DFT results

Within PBE, a freestanding sheet of MoReSe<sub>4</sub> (same cell size and shape as MoReS<sub>4</sub>) is found to have a work function of 4.13 eV. Within PBEsol, a sheet of MnFeBr4 (+4% uniaxial strain in its plane, at right angles to a shortest lattice vector, other dimensions held) is found to have a work function of 5.25 eV. Within PBEsol, a sheet of NbMoS2Se2 is found to have a work function of 5.75 eV. A freestanding sheet of ZrSnTe<sub>4</sub> (uniaxially strained by +1.6% along a shortest lattice vector) was studied in LDA, where its work function equals 5.43 eV. A freestanding sheet of NbMoO<sub>4</sub> (under an in-plane biaxial strain of +1.2%) was studied in PBEsol, where its work function equals 7.33 eV. Within PBEsol, a sheet of VZrS2Se2 (remark: doubtful) is found to have a work function of 5.42 eV. Within revPBE, a freestanding sheet of TiVHfS<sub>6</sub> is found to have a work function of 5.69 eV. A freestanding sheet of TaWMoS<sub>6</sub> was studied in r2SCAN+SOC, where its work function equals 5.90 eV. A freestanding sheet of TaS<sub>2</sub> (under an in-plane biaxial strain of +0.8%) was studied in BLYP, where its work function equals 4.88 eV. A sheet of ZrTiSb2Br2 (on the lattice of ZrTiAs2Br2) was studied in PBE, where its work function equals 4.68 eV. A freestanding sheet of VSSe was studied in LDA (remark: doubtful), where its work function equals 5.02 eV. A freestanding sheet of VS<sub>2</sub> was studied in r2SCAN, where its work function equals 5.52 eV. A sheet of TaWS4 (+1.5% uniaxial strain in its plane, at right angles to a shortest lattice vector) was studied in PBE, where its work function equals 5.81 eV. Within WC, a sheet of HfNbSe4 (-0.5% uniaxial strain in its plane, at right angles to a shortest lattice vector) is found to have a work function of 5.07 eV. A freestanding sheet of HfMo<sub>2</sub>Se<sub>5</sub>Te was studied in PBEsol, where its work function equals 4.97 eV. A freestanding sheet of Hg<sub>2</sub>Ga<sub>2</sub>SSe<sub>3</sub> (same cell size and shape as In<sub>2</sub>Ga<sub>2</sub>SSe<sub>3</sub>) was studied in PBE+D3(BJ) (remark: doubtful), where its work function equals 5.96 eV.